DFT results

| Formula | Symmetry | System | Method | Remark | Result |
|---|---|---|---|---|---|
| Sc4CN | P2/m | (20-1) surface | r2SCAN | - | γ_surf 1.82 J/m² |
| Sc4Ir7Ga6 | Im-3m, no. 229 | (321)-oriented surface | r2SCAN+rVV10 | - | γ_surf 2.09 J/m² |
| YRhIn | P-62m, no. 189 | - | r2SCAN | - | V/N 21.1 Å³/atom |
| La2PdCu3 | Pmma, no. 51 | - | r2SCAN | - | V/N 21.1 Å³/atom |
| AgPb16Zr12Ti3O48 | P1 | (010) surface | r2SCAN | - | γ_surf 0.98 J/m² |
| Ag2HgSiTeS3 | Cm, no. 8 | - | r2SCAN+rVV10 | - | V/N 23.7 Å³/atom |
| Bi2O2Te | I4/mmm, no. 139 | - | PBEsol | - | K_0 81 GPa |
| Ca4Al6O13 | I-43m | - | DD-r2SCANH | - | offset of the lowest direct gap above the band gap computed with DD-r²SCANH 0.01 eV |
| Ca3PbSe4 | Pmmm, no. 47 | - | G0W0 with spin-orbit coupling | - | computed VBM–CBM gap 2.41 eV |
| CoRu3 | P6_3/mmc, no. 194 | - | r2SCAN | - | modulus of rigidity 158 GPa; Young's modulus 401 GPa |
| Ti3GaC2 MAX phase | - | - | r2SCAN | - | D_calc 5.26 g cm⁻³; energy relative to competing phases -9 meV per atom; cohesive energy of the solid 6.27 eV per atom; DOS at the Fermi level 0.28 per eV per atom |
| Be7Sn8GeAs16 | I-4, no. 82 | - | r2SCANh | - | D_calc 5.22 g cm⁻³ |
| Ag2GaAlO4 | P-3m1 | - | r2SCAN+rVV10 | - | D_calc 6.87 g cm⁻³; energy relative to competing phases 8 meV per atom; cohesive energy of the solid 4.90 eV per atom |
| Ba4MgAg3 | Pmm2 | neutral Ba vacancy | r2SCAN | - | total magnetic moment change ΔM upon vacancy formation 0.36 μB |
| Zr3Cu4Ge2 | P-62m, no. 189 | - | r2SCAN+rVV10 | - | D_calc 7.93 g cm⁻³; energy relative to competing phases -17 meV per atom; cohesive energy of the solid 5.28 eV per atom; DOS at the Fermi level 0.35 per eV per atom |
| LiSiF5 | P-1, no. 2 | (01-2)-oriented surface | r2SCAN+rVV10 | - | γ_surf 0.31 J/m² |
| Ca3BiAs | Pmmn | C on As's site | r2SCAN+rVV10, against HSE06's band edges | - | deepest-level depth for C 0.32 eV; carbon acceptor depth relative to the valence band edge 0.32 eV |
| Sr8Mn2FeN8 | C2/m, no. 12 | (11-1)-oriented surface | r2SCAN | - | γ_surf 0.74 J/m² |
| Ag2HgSnTe2Se2 | C2 | - | r2SCAN+rVV10 | - | enthalpy of formation -0.20 eV per atom |
| GaAlAsP | R3m, no. 160 | Al vacancy defect | the study of a defect (r2SCAN, against HSE06's band edges) | - | defect formation energy E_f (E_F at midgap, most favorable chemical potentials) 2.79 eV |
| Cd2GeS4 | I-42m | - | HSE06+D3 | - | computed E_g^dir 3.32 eV; computed E_g (with SOC) 3.21 eV; D_calc 4.19 g cm⁻³; energy relative to competing phases 8 meV per atom |
| WFe3Ni12 | P4/mmm, no. 123 | - | r2SCAN | the magnetic order is undecided | net magnetic moment μ 0.00 μB/atom |
| CePd2Si2 | I4/mmm, no. 139 | (103)-oriented surface | r2SCAN | - | work function φ 3.84 eV |
| TaMnIr2 | P4/mmm, no. 123 | - | r2SCAN | - | net magnetic moment μ 0.00 μB/atom |
| Ti3Ni4Al2 | P-3m1 | - | r2SCAN | - | V/N 12.9 Å³/atom |
| Sr3NiZn2 | Pnma, no. 62 | (101)-oriented surface, slab: large | the study of adsorption in BEEF-vdW (on RPBE's structures) | - | standard deviation of the hydrogen adsorption energy over the BEEF-vdW ensemble 0.14 eV; standard deviation of the sulfur adsorption energy over the BEEF-vdW ensemble 0.22 eV; BEEF-vdW ensemble standard deviation of E_ads(H) − E_ads(S) 0.16 eV |
| MnFe2Ga3 | Cmmm, no. 65 | (131)-oriented surface | r2SCAN | on (131), C next to Fe, O to Fe and Ga | r2SCAN CO2(g) dissociative chemisorption barrier 0.509 eV |
| ScAuAl2 | Cmcm, no. 63 | (021)-oriented surface | r2SCAN+rVV10 | - | work function φ 3.88 eV |
| Pd6B | C2/c, no. 15 | - | r2SCAN | - | D_calc 10.99 g cm⁻³; energy relative to competing phases -5 meV per atom; cohesive energy of the solid 4.60 eV per atom; DOS at the Fermi level 0.55 per eV per atom |
| Ga12Al4P15N | R3m, no. 160 | - | r2SCANh | - | V/N 19.5 Å³/atom |
| Ni3B | Pnma, no. 62 | (021)-oriented surface, without spin polarization | r2SCAN | - | γ_surf 2.57 J/m² |
| SrAg2SiSe4 | I222, no. 23 | - | HSE06 | - | computed VBM–CBM gap 0.97 eV |